Computed values

r²SCAN gives Fe8TiHf3 [#160] (remark: doubtful) a total magnetic moment per atom of 1.20 μB per atom.
MVS gives Mn2Co4SiGe [P4/mmm] a DOS within ~0.2 eV of E_F of 0.444 states/eV per atom, a spin polarisation near the Fermi level of 10.76 % and a maximum site-projected spin moment of 3.334 μB.
rMS-RPBEl gives FePdCl4 [#82] (up-down-up-down spin configuration) (remark: doubtful) an energy relative to the FM-initialized state of 7.770 meV per Fe atom.
HSE06 gives Al2CuAg2 [#107] a DOS within ~0.2 eV of E_F of 0.273 states/eV per atom.
LDA gives Ga5P2As2Sb [#160] a volume per atom of 22.6 Å^3/atom.
r²SCAN gives CdAg3KC6N6 [#149] (biaxially strained by +0.5% in the (0001) plane) an a-axis lattice constant of 6.798 angstrom, a lattice parameter c of 8.460 angstrom, a density ρ of 3.096 g/cm^3, an average nearest-neighbor distance ⟨d_NN⟩ of 1.488 angstrom, a shortest N–neighbor distance in the first coordination shell of 1.165 angstrom and a longest center-to-vertex distance in the N coordination polyhedron of 1.165 angstrom.
r2SCAN+rVV10 predicts that Nb2MoAs6 [C222] has a DOS within ~0.2 eV of E_F of 0.445 states/eV per atom.
HSEsol gives CaLi2PH [#63] (at the lattice parameters of Li2SrPH) a calculated minimum direct energy gap of 2.000 eV.
PBEsol predicts that Sn2TiO6 [#162] has a compression modulus of 201 GPa.
PBEsol+DMFT gives IrCrTe [#63] a largest lasting magnetic moment of any d shell in the paramagnetic regime of 0.236 μB, a max. instantaneous d moment of 2.004 μB and a quasiparticle mass enhancement 1/Z of 1.248.
PBEsol predicts that Al3Ga2P5 [#8] (+0.75% axial strain in the [100] direction) has a median of the energy distribution of optical transitions of 4.521 eV, an energy relative to the unstrained structure of 0.489 meV/atom and a uniaxial tensile stress (negative in compression) of 1.086 GPa.
r²SCAN gives Ti4MoNbSi2C8 [#6] a Mo-site bond length averaged over the 4 nearest neighbours of 1.998 angstrom.
vdW-DF3-opt1 predicts that Ga4NP3 [#156] (at a pressure of 12 GPa) has a volume per atom of 16.2 Å^3/atom.
r2SCAN+SOC gives Sn2Au2Co [#156] a DOS within ~0.2 eV of E_F of 0.444 states/eV per atom.
PBEsol gives Sc4Pd2AgIn [R-3m] a volume per atom of 19.0 Å^3/atom.
r²SCAN gives Ta4FeCu3 [P4/mmm] (on the lattice of Zr4FeCu3) an elastic tensor component C13 of 85.41 GPa, an elastic tensor component C33 of 109.5 GPa, an elastic tensor component C44 of 19.29 GPa, a maximum site-projected spin moment of 2.302 μB, a ν (Hill average) of 0.417 and a longitudinal wave velocity of the polycrystalline aggregate of 3.147 km s⁻¹.
HSE06 gives Mg3BN3 [P4/mmm] (-0.75% biaxial strain in the (100) plane) (remark: without LO-TO splitting) a top zone-centre optical mode of 1809 cm⁻¹.
In the lab, SrCl2 (Fm-3m) shows a formation enthalpy of -828 kJ/mol (standard enthalpy, from Born-Haber cycle data). LDA predicts that fluorite-type SrCl2 has a ΔH_f of -2.76 eV/atom.
PBEsol gives Cu2Sc3Si4 [#12] a DOS within ~0.2 eV of E_F of 0.293 states/eV per atom.
PBEsol gives Bi4P3Se [#6] a density ρ of 8.251 g/cm^3, an average nearest-neighbor distance ⟨d_NN⟩ of 2.787 angstrom, an a-axis lattice constant of 7.125 angstrom, a cell parameter along the b axis of 4.023 angstrom, a lattice parameter c of 7.435 angstrom and a cell angle beta (conventional cell) of 107.9 °.
LDA gives Ga5Co6Ge [#65] (ferromagnetic order) a total magnetic moment per atom of 0.13 μB per atom.
r²SCAN predicts that ZnMgSe2 [#160] (biaxially strained by +0.8% in the (10-10) plane) has a hole effective mass m_h* harmonically averaged over directions of 0.430 m_e, an energy relative to the unstrained structure of 0.931 meV/atom and an avg. in-plane stress (+ = tension) of 0.755 GPa.
MACE-MPA-0 (machine-learned potential) gives Sn4Pb [P-3m1] a ΔH_f of 0.05 eV/atom.
HSE06+D3 predicts that C2F6Se [#11] (at a pressure of 4.5 GPa) has a longest center-to-vertex distance in the C coordination polyhedron of 1.474 angstrom.
WC gives InGa3BAs5 [R3m] (at 6 GPa) a DOS within ~0.2 eV of E_F of 0.029 states/eV per atom.
r²SCAN gives RuZr2Ge2 [#127] a compression modulus of 166 GPa.
PBEsol gives MnSrSO6 [#149] a lowest zone-center optical phonon frequency (negative if imaginary) of 131.3 cm⁻¹.
PBEsol predicts that Cu2Ni3Co [#164] has a ΔH_f of 0.04 eV/atom.
PBEsol gives PbNiH6 [#166] (biaxially strained by +2.4% in the (10-10) plane) a volume per atom of 8.9 Å^3/atom.
MS1 predicts that IrCuMo4WTa [#25] (remark: doubtful: the average over energy may be far from the value at the Fermi level itself, and can even change the other way) has a DOS within ~0.2 eV of E_F of 1.114 states/eV per atom.
HSE06 gives GaVF3 [#221] (biaxially strained by +1% in the (001) plane) a volume per atom of 14.5 Å^3/atom.
HSE06 gives AgAlS2 [Pna21] (+3% uniaxial strain along [001], other dimensions held) an electron effective mass m* of 0.24 m_e.